HSE06 on r2SCAN geometries predicts that a Zn atom (bonded to 4 O; 2.49 Å from the defect) at interstitial H (charge -1; as a hydroxyl; nearest metals Zn at 2.5 Å, Ga at 2.6 Å, Zn at 2.6 Å, Zn at 2.6 Å and Zn at 2.6 Å) in gallium zinc oxide (amorphous, 1 Ga per 1 Zn) (remark: such values missed their lab check; a learned potential made the glass; it may ionize in a larger cell; metals trap two of the electrons, and in HSE06 such forms are almost never as stable as charge +1; includes a lasting rearrangement of the glass) has an electric quadrupole interaction constant C_Q(⁶⁷Zn) of -16.2 MHz.

PBE0-D3(BJ)//ωB97X-D3(BJ) predicts that the process e⁻ + NiPr2 → CH3CHNCH(CH3)2 + CH3⁻ (dissociative attachment, gas phase) (parent molecule: diisopropylaminyl radical) (remark: not checked against measurements) has a minimum energy thermochemically required for the reaction at 0 K of 0.97 eV.

harmonic transition-state theory on r2SCAN+rVV10//rev-vdW-DF2 predicts that conversion of the ring species cyclo[C(CH2CH3)CH2CH2CH2CH]* to cyclo[C(CH2CH3)CH2CH2CHCH]* with release of H* onto Ru(10-15) (remark: the same calculation in rev-vdW-DF2 missed its lab check on barriers) has a base-10 logarithm of the forward reaction rate constant in s⁻¹ at 200 °C of 11.8, a base-10 logarithm of the forward reaction rate constant in s⁻¹ at 300 °C of 12.1, a base-10 logarithm of the forward reaction rate constant in s⁻¹ at 400 °C of 12.3, a log10 of the backward rate constant in site⁻¹ s⁻¹ at 300 °C and unit coverages of 6.7 and a common logarithm of the reaction probability per molecule striking the surface from the gas at 300 °C of 0.0.

PBEsol on HSE06 geometries gives the nitrogen-hydrogen pair (N_i–H_i) in wurtzite gallium mononitride (charge +1, spin 1/2, about C1 symmetry, nucleus: Ga with 4 N at 1.90 to 1.94 Å, 1.92 Å from the atom with the most spin) an e²qQ/h for ⁶⁹Ga of 21.8 MHz and an integrated spin magnetization in the atom's Voronoi volume of -0.002 electrons.

RPBE on r2SCAN+rVV10 geometries predicts that the short-circuited IrO2(100)/Pca2_1-Hf0.5Zr0.5O2(001)/IrO2(100) heterostructure with each electrode terminated by its O plane (8 cation planes thick, ordered alloy, rutile IrO2 strained to fit the film, abrupt single-domain model, polarization counted from cubic fluorite) (remark: the same calculation in HSE06 missed its lab check; the film became distorted at an interface) has an n-type Schottky barrier with polarisation pointing away from the interface of 3.16 eV, a Schottky barrier for electrons Φ_Bn (P toward the contact) of 1.54 eV, a hole barrier Φ_h at the interface with negative bound polarization charge of 0.98 eV and a hole Schottky barrier height with polarization pointing toward the interface of 2.60 eV.

DLPNO-CCSD(T)/CBS//B3LYP-D4 plus ωB97M-V/SMD solvation predicts that H3O⁺-mediated hydrolytic cleavage of the Si–Si bond in the silicon model cluster SiH2(SiH3)-SiH3 in aqueous acid (direct mechanism with no adduct intermediate, 3 additional explicit waters, etchant concentration 1 mol/L) (remark: this method missed its lab check; the change with temperature is unreliable; probably too high, as the hydronium must stay beside the bond) has a log10 of the per-bond transition state theory rate in s⁻¹ at 80 °C in 1 M etchant of -17.3 and a log10 of the per-bond transition state theory rate in s⁻¹ at 160 °C in 1 M etchant of -13.5.

scalar-relativistic r2SCAN predicts that an isolated pair of neutral Se and Kr atoms (lowest electronic state found, spin-unrestricted) has a twice the total spin projection (2S_z) at 1.3 Å of 0.00, a twice the total spin projection (2S_z) at 1.4 Å of 0.00, a twice the total spin projection (2S_z) at 1.5 Å of 0.00, a twice the total spin projection (2S_z) at 1.6 Å of 0.00, a twice the total spin projection (2S_z) at 1.8 Å of 0.00 and a twice the total spin projection (2S_z) at 2 Å of 0.00.

r2SCAN gives YNiP (yttrium nickel phosphide) (space group #194) (geometry optimized at the r²SCAN level) a v_F (Fermi-surface average) of 4.48 ×10⁵ m/s.

r2SCAN ΔSCF on r2SCAN+rVV10 geometries predicts that an I atom (bonded to Si) of intact adsorbed SiH2I2 on amorphous Si3N4 with 4.3 NH2 and 4.3 NH per nm² (coverage 0.86 per nm²) (remark: not checked against measurements; one small patch, and a learned potential made the glass; the surface is metastable, as it has a lower form; partly dissociated, with a bond stretched by over 18%) has a ΔBE(I 3d5/2) vs. I bonded to Si in SiH2I2(g) of -2.71 eV, an initial-state I 3d5/2 chemical shift referenced to Si-bonded I in the free SiH2I2 molecule of -1.66 eV and a final-state component ΔE_final of the I 3d5/2 shift from I bonded to Si in SiH2I2 gas of -1.05 eV.

r2SCAN predicts that the L12 Al3Sc(111) / C11b MoSi2(110) junction (listed from the bottom up, matched at 4:7 surface cells, strained by up to 1.8%, each crystal's close-packed rows turned from the last one's by 10°) (remark: this method missed its lab check; an idealized interface) has an interfacial work of adhesion between the Al3Sc underlayer and the MoSi2 overlayer of 2.40 J m-2.

optB88-vdW//rev-vdW-DF2 gives the elementary step CH3NH* + * → CH3N* + H* on Mo(321) (remark: not checked against measurements) an energy of reaction with all species adsorbed separately of -0.47 eV.

r2SCAN gives an extra calcium atom in organosilicate glass (SiCOH) with one methyl group per three Si (defect charge +1, energetically preferred site of each cell, arithmetic mean over cells) (remark: the glass is a bond-switching model) a q_Bader(Ca) of 1.50 e and a M_tot of 1 Bohr magnetons.